Simulation summary

1. N interstitial near the amorphous SiO2/amorphous InGaZnO4 interface, 1.8 Å into the amorphous InGaZnO4 from interface 2, bonded to 1 Ga + 2 O at charge +3, bonded to 1 In + 1 O + 1 Si + 1 Zn at charge -1: HISS (remark: one site in one model; the same calculation in HSE06 missed its lab check) ε(+1/0) − E_VBM, a-InGaZnO4 2.38 eV
2. O vacancy with added NH near the interface of amorphous Al2O3 on amorphous InGaZnO4, 6.4 Å deep in a-InGaZnO4, measured from interface 1: HSE06 hybrid DFT (remark: one site in one model; a metastable level; the passivant doesn't stay bonded at the defect; includes a wider rearrangement of the stack; an unsure charge correction; its depth differs with its charge; this method missed its lab check) ε(+5/+4) − E_VBM, a-InGaZnO4 1.11 eV